crystal & space group & case & theory & remark & result \\
\hline
LuIr3B2 & P6/mmm & - & r2SCAN & not checked against measurements; the lattice has imaginary phonons at 295 K in one or more functionals & ballistic conductance per unit area across the (0001) plane 0.663 ×10¹⁵ S/m²; ballistic conductance per unit area across the (10-10) plane 0.341 ×10¹⁵ S/m²; ballistic conductance per unit area across the (11-20) plane 0.343 ×10¹⁵ S/m²; ballistic conductance per unit area across the (10-11) plane 0.605 ×10¹⁵ S/m²; ⟨G/A⟩ in the ballistic limit, averaged over all plane normals 0.480 ×10¹⁵ S/m² \\
LiCu₂Si & Fm-3m & - & r2SCAN + spin-orbit coupling & not checked against measurements & ballistic conductance per unit area across the (001) plane 0.813 ×10¹⁵ S/m²; ballistic conductance per unit area across the (110) plane 0.816 ×10¹⁵ S/m²; ballistic conductance per unit area across the (111) plane 0.838 ×10¹⁵ S/m²; ⟨G/A⟩ in the ballistic limit, averaged over all plane normals 0.823 ×10¹⁵ S/m² \\
YPt2 & Fd-3m & r2SCAN structure & HSE06 & - & ballistic conductance per unit area across the (001) plane 0.421 ×10¹⁵ S/m²; ballistic conductance per unit area across the (110) plane 0.443 ×10¹⁵ S/m²; ballistic conductance per unit area across the (111) plane 0.452 ×10¹⁵ S/m² \\
CaPt₂Ge₂ & P4/nmm & - & r2SCAN + spin-orbit coupling & not checked against measurements; the lattice has imaginary phonons at 295 K in one or more functionals & ballistic conductance per unit area across the (001) plane 0.152 ×10¹⁵ S/m²; ballistic conductance per unit area across the (100) plane 0.625 ×10¹⁵ S/m²; ballistic conductance per unit area across the (110) plane 0.636 ×10¹⁵ S/m²; ballistic conductance per unit area across the (101) plane 0.581 ×10¹⁵ S/m²; ballistic conductance per unit area across the (111) plane 0.612 ×10¹⁵ S/m²; ⟨G/A⟩ in the ballistic limit, averaged over all plane normals 0.510 ×10¹⁵ S/m² \\
YRh5 & P6/mmm & r2SCAN structure & r2SCAN + spin-orbit coupling & - & ballistic conductance per unit area across the (0001) plane 1.03 ×10¹⁵ S/m²; ballistic conductance per unit area across the (10-10) plane 0.799 ×10¹⁵ S/m²; ballistic conductance per unit area across the (11-20) plane 0.830 ×10¹⁵ S/m²; ballistic conductance per unit area across the (10-11) plane 1.02 ×10¹⁵ S/m² \\
Mo2RuB2 & Pnnm & r2SCAN structure, axes c < a < b & HSE06 & - & ballistic conductance per unit area across the (111) plane 0.712 ×10¹⁵ S/m² \\
barium silicide & P6/mmm & r2SCAN structure & r2SCAN & the lattice has imaginary phonons at 295 K in one or more functionals & ballistic conductance per unit area across the (0001) plane 0.324 ×10¹⁵ S/m²; ballistic conductance per unit area across the (10-10) plane 0.719 ×10¹⁵ S/m²; ballistic conductance per unit area across the (11-20) plane 0.722 ×10¹⁵ S/m²; ballistic conductance per unit area across the (10-11) plane 0.622 ×10¹⁵ S/m² \\
CaPd2Si2 & I4/mmm & r2SCAN structure & LAK & - & ballistic conductance per unit area across the (001) plane 0.627 ×10¹⁵ S/m²; ballistic conductance per unit area across the (100) plane 0.675 ×10¹⁵ S/m²; ballistic conductance per unit area across the (110) plane 0.659 ×10¹⁵ S/m²; ballistic conductance per unit area across the (101) plane 0.679 ×10¹⁵ S/m²; ballistic conductance per unit area across the (111) plane 0.672 ×10¹⁵ S/m² \\
full-Heusler Ni₂ZrGa & - & r2SCAN structure & LAK & the lattice has imaginary phonons at 295 K in one or more functionals & ballistic conductance per unit area across the (001) plane 0.664 ×10¹⁵ S/m²; ballistic conductance per unit area across the (110) plane 0.718 ×10¹⁵ S/m²; ballistic conductance per unit area across the (111) plane 0.763 ×10¹⁵ S/m² \\
YTe₂ & P4/nmm & r2SCAN structure & r2SCAN + spin-orbit coupling & without dispersion, so weakly bound layers or chains may lie too far apart & ballistic conductance per unit area across the (001) plane 0.0102 ×10¹⁵ S/m²; ballistic conductance per unit area across the (100) plane 0.358 ×10¹⁵ S/m²; ballistic conductance per unit area across the (110) plane 0.296 ×10¹⁵ S/m²; ballistic conductance per unit area across the (101) plane 0.320 ×10¹⁵ S/m²; ballistic conductance per unit area across the (111) plane 0.279 ×10¹⁵ S/m² \\
SrIn & Fdd2 & r2SCAN structure, axes c < a < b & HSE06 & its Fermi surface is small, so slight doping could change this greatly & ballistic conductance per unit area across the (001) plane 0.0337 ×10¹⁵ S/m²; ballistic conductance per unit area across the (100) plane 0.0557 ×10¹⁵ S/m²; ballistic conductance per unit area across the (010) plane 0.0416 ×10¹⁵ S/m²; ballistic conductance per unit area across the (110) plane 0.0542 ×10¹⁵ S/m²; ballistic conductance per unit area across the (101) plane 0.0457 ×10¹⁵ S/m²; ballistic conductance per unit area across the (011) plane 0.0349 ×10¹⁵ S/m² \\
rock-salt scandium monophosphide & Fm-3m & r2SCAN structure & PBEsol & - & ballistic conductance per unit area across the (001) plane 0.191 ×10¹⁵ S/m²; ballistic conductance per unit area across the (110) plane 0.196 ×10¹⁵ S/m²; ballistic conductance per unit area across the (111) plane 0.200 ×10¹⁵ S/m² \\